r2SCAN + Landauer transport run on Σ17 (530)[001] symmetric tilt boundary in bcc molybdenum containing copper impurities, substituted for Mo, areal solute concentration 1.15 atoms/nm² (remark: this method missed its lab check on pure metals' clean boundaries; may not be converged) finished: RA_doped − RA_clean = -0.060 fΩ m², areal resistance = 0.800 fΩ m², mean reflection coefficient for electrons = 48.9 %, ballistic Landauer conductance per unit area = 0.6113 ×10¹⁵ S/m²